We ran r²SCAN+rVV10 with HSE06 band edges on N on Te's site in monoclinic GaTe (C2/m) (site 4i at 0.34 0 0.32, in the growth that favours it most) and found that its formation energy in the 0 charge state with the Fermi level at the valence band maximum is 2.48 eV and its formation energy in the -1 charge state with the Fermi level at the valence band maximum is 2.60 eV.

When interstitial H in SrCrO4 (I41/a) is calculated with r²SCAN with HSE06 band edges, the N_unpaired (q = +1) is 0.00 and the N_unpaired (q = 0) is 1.

We ran r²SCAN on the (001) metavariscite AlPO4·2H2O surface (terminated by a half-occupied layer of H over O) and found that its surface energy is 0.44 J/m2.

We ran r²SCAN on the (121) MgAlBO4 surface (Pnma) (terminated by O (out of Mg2BO3) over a half-occupied layer of O, 3 O, Mg2BO2 (out of Mg2BO3) and Al4B2O2, from the bulk band edges) and found that its ionization potential is 8.22 eV.

When the (101) Be2SnGeP4 surface (I-4) (terminated by Be over P, from the bulk band edges) is calculated with r²SCAN, the conduction band minimum below the vacuum level is 4.09 eV.

We ran r²SCAN+rVV10 on the (10-11) BaSrSeS surface (R3m) (terminated by a half-occupied layer of Se over Sr, from the bulk band edges) and found that its ionization potential is 5.56 eV.

When the (100) LaErS3 surface (P21/m) (terminated by S over Er (out of ErS), S (out of ErS) and LaS, from the bulk band edges) is calculated with r²SCAN (remark: 4f levels left out), the conduction band minimum below the vacuum level is 4.45 eV.

When a neutral I vacancy in KI (rock-salt, charge 0, unpaired electrons: 1) is calculated with HSE (remark: this method missed its lab check), the formation energy with respect to 1/2 I2 in the gas phase is 3.84 eV.